CGe₄Si₄Sn (#119), +6.75% shear strain between [110] and [001] by GFN1-xTB (tight binding) => near-Fermi-level density of states (DOS, window half-width ≈ 0.2 eV) 0.091 states/eV per atom, E(ε) − E(0) 11.80 meV per atom, τ_shear 2.574 GPa
Cl₆K₂ScTl (#123) by PET-OMAD-S (machine-learned potential) (remark: without LO-TO splitting) => highest optical phonon frequency at Γ 367 1/cm
Ni3In2Bi (P6/mmm), +0.75% biaxial strain in the (0001) plane by MACE-MPA-0 (machine-learned potential) => mean atomic volume 18 Å³ per atom
CsCl-type LaIn (Pm-3m) by MACE-MPA-0 (machine-learned potential) => B_0 47 GPa
Ti4Pd3Au (Pm) by r²SCAN+D3(BJ)-ATM => mean atomic volume 16 Å³ per atom
InLaS₃ (#36) by r²SCAN+D3(BJ) => electron band mass 0.46 mₑ
Pd₄ScSr₂YZn₄ (#12) by HSE06 => ΔE_f -0.7 eV per atom
BaBiLi (#194), +5.4% shear strain between [0001] and [1-100] by GW (G₀W₀@HSE06) => calculated E_g 1.3 eV